First-principles data

- gaseous ClO2, name: chlorine dioxide: binary-encounter-Bethe (BEB) theory on Hartree-Fock orbitals with an ωB97M-V threshold (remark: not checked against measurements; its ionization threshold is unsure) electron-impact ionization rate coefficient (Maxwellian electrons, kT = 2 eV) 4.2e-17 m³/s, electron-impact ionization rate coefficient (Maxwellian electrons, kT = 3 eV) 4.5e-16 m³/s, electron-impact ionization rate coefficient (Maxwellian electrons, kT = 5 eV) 3.8e-15 m³/s, electron-impact ionization rate coefficient (Maxwellian electrons, kT = 10 eV) 2.5e-14 m³/s
- gaseous CaBr2, name: calcium dibromide: binary-encounter-Bethe (BEB) theory on Hartree-Fock orbitals with an ωB97M-V threshold (remark: not checked against measurements) electron-impact ionization rate coefficient (Maxwellian electrons, kT = 2 eV) 6e-16 m³/s, electron-impact ionization rate coefficient (Maxwellian electrons, kT = 3 eV) 4.5e-15 m³/s, electron-impact ionization rate coefficient (Maxwellian electrons, kT = 5 eV) 2.6e-14 m³/s, electron-impact ionization rate coefficient (Maxwellian electrons, kT = 10 eV) 1.1e-13 m³/s
- gaseous Ge(dmamp)2, name: bis(1-dimethylamino-2-methyl-2-propoxo)germanium: binary-encounter-Bethe (BEB) theory on Hartree-Fock orbitals with an ωB97M-V threshold (remark: not checked against measurements) electron-impact ionization rate coefficient (Maxwellian electrons, kT = 2 eV) 1.3e-15 m³/s, electron-impact ionization rate coefficient (Maxwellian electrons, kT = 3 eV) 8.2e-15 m³/s, electron-impact ionization rate coefficient (Maxwellian electrons, kT = 5 eV) 5.1e-14 m³/s, electron-impact ionization rate coefficient (Maxwellian electrons, kT = 10 eV) 2.7e-13 m³/s
- gaseous Zr(vinyl)4, name: tetravinylzirconium: binary-encounter-Bethe (BEB) theory on Hartree-Fock orbitals with an ωB97M-V threshold (remark: not checked against measurements; Hartree-Fock's electronic state may differ from DFT's) electron-impact ionization rate coefficient (Maxwellian electrons, kT = 2 eV) 9.6e-16 m³/s, electron-impact ionization rate coefficient (Maxwellian electrons, kT = 3 eV) 6.9e-15 m³/s, electron-impact ionization rate coefficient (Maxwellian electrons, kT = 5 eV) 3.9e-14 m³/s, electron-impact ionization rate coefficient (Maxwellian electrons, kT = 10 eV) 1.9e-13 m³/s
- gaseous Sn(SH), name: (sulfanyl)tin: binary-encounter-Bethe (BEB) theory on Hartree-Fock orbitals with an ωB97M-V threshold (remark: not checked against measurements) electron-impact ionization rate coefficient (Maxwellian electrons, kT = 2 eV) 1.1e-15 m³/s, electron-impact ionization rate coefficient (Maxwellian electrons, kT = 3 eV) 5.8e-15 m³/s, electron-impact ionization rate coefficient (Maxwellian electrons, kT = 5 eV) 2.5e-14 m³/s, electron-impact ionization rate coefficient (Maxwellian electrons, kT = 10 eV) 9.4e-14 m³/s
- gaseous MoO3, name: molybdenum trioxide: binary-encounter-Bethe (BEB) theory on Hartree-Fock orbitals with an ωB97M-V threshold (remark: not checked against measurements; Hartree-Fock's electronic state may differ from DFT's) electron-impact ionization rate coefficient (Maxwellian electrons, kT = 2 eV) 6.5e-17 m³/s, electron-impact ionization rate coefficient (Maxwellian electrons, kT = 3 eV) 7.6e-16 m³/s, electron-impact ionization rate coefficient (Maxwellian electrons, kT = 5 eV) 6.5e-15 m³/s, electron-impact ionization rate coefficient (Maxwellian electrons, kT = 10 eV) 4.2e-14 m³/s
- gaseous AlMeF2, name: difluoro(methyl)aluminium: binary-encounter-Bethe (BEB) theory on Hartree-Fock orbitals with an ωB97M-V threshold (remark: not checked against measurements) electron-impact ionization rate coefficient (Maxwellian electrons, kT = 2 eV) 4.6e-17 m³/s, electron-impact ionization rate coefficient (Maxwellian electrons, kT = 3 eV) 5.6e-16 m³/s, electron-impact ionization rate coefficient (Maxwellian electrons, kT = 5 eV) 5.2e-15 m³/s, electron-impact ionization rate coefficient (Maxwellian electrons, kT = 10 eV) 3.6e-14 m³/s
- gaseous RuF2(OH), name: difluoro(hydroxo)ruthenium: binary-encounter-Bethe (BEB) theory on Hartree-Fock orbitals with an ωB97M-V threshold (remark: not checked against measurements; Hartree-Fock's electronic state may differ from DFT's) electron-impact ionization rate coefficient (Maxwellian electrons, kT = 2 eV) 7.2e-17 m³/s, electron-impact ionization rate coefficient (Maxwellian electrons, kT = 3 eV) 7.2e-16 m³/s, electron-impact ionization rate coefficient (Maxwellian electrons, kT = 5 eV) 5.9e-15 m³/s, electron-impact ionization rate coefficient (Maxwellian electrons, kT = 10 eV) 3.9e-14 m³/s